DFT results

RbK2SnSb3 (Cm), (010) surface, 10.8 Å film / DFT (PBEsol) / work function 3.07 eV
GeSi$_2$ (Pmna), Co incorporated on the Si sublattice (Co$_{Si}$) (next to 4 Si), 1 out of 16 / r2SCAN meta-GGA (remark: doubtful) / net spin moment of the cell 0.110 μB / largest spin moment on one atom 0.117 μB
Sr3NBi (P63/mmc), (11-20) surface, 7.2 Å film / DFT (PBEsol) / work function 2.66 eV
Ti2Mo3Si4 (P21/c), Sb substituting for Si (next to 4 Mo, 1 Si and 4 Ti), 1 in 16 / DFT (PBEsol) / substitution energy 2.00 eV
Ti2Al3, (100) film, about 8 Å thick ({110} on the underlying cubic axes) / DFT (PBEsol) / work function 3.72 eV
Hf2ZrS3Se3 (Cm) / BEEF-vdW / hole mass (harmonic mean over directions) 0.290 m_e
NaLiO2 (P-6m2) / HSE06 hybrid DFT / energy of mixing from LiO and NaO in the P-6m2 structure 193.1 meV/atom
intermetallic Hf$_3$Pt$_2$NiAl$_3$ (P-62m) / MACE-MPA-0 (machine-learned potential) / elastic constant C44 96.21 GPa / Poisson's ratio (Hill average) 0.347 / longitudinal speed of sound in a polycrystal 4.529 km/s / transverse speed of sound in a polycrystal 2.192 km/s / elastic Debye temperature 285.1 K